DFT results

NH2/H-terminated AlN(10-10) (one NH2 on each top-layer Al, one H on each top-layer N), Cl atom (bonded to Mo; Cl-Mo 2.54 Å) of intact adsorbed MoO2Cl2, coverage = 1.08/nm2 by PBEsol ΔSCF on r2SCAN+rVV10 geometries (remark: its lab check passed, but had no case like this) => Cl 2p3/2 binding energy (referenced to the vacuum level of the adsorbate-free surface, calibrated to one measured line) 202.07 eV
amorphous SiO2 (OSiMe3: 2.1 nm⁻², OH: 2.1 nm⁻²), Cl atom (in BCl2; bonded to B; one of 2 alike) of reacted BCl3 (split into CH3BCl2 (with CH3 from the slab, with no bond to the surface) and Cl (on Si)), coverage = 0.69/nm2 by HSE06 ΔSCF on r2SCAN+rVV10 geometries (remark: its lab check passed, but had no case like this; one small patch, and a learned potential made the glass; the surface is metastable, as it has a lower form; other products may be lower) => Cl 2p3/2 binding energy (referenced to the vacuum level of the adsorbate-free surface, calibrated to one measured line) 205.08 eV